DFT results

| Formula | Space group | System | Functional | Result |
|---|---|---|---|---|
| CrIrNi | P21/m, no. 11 | (010) face, 4.2 Å thick film | r2SCAN | density of states within about 0.2 eV of the Fermi level 1.066 states/eV per atom |
| FeIrRhSc | F-43m, no. 216 | (110) face, 6.5 Å thick film | r2SCAN | magnetic moment 1.1 μB/atom |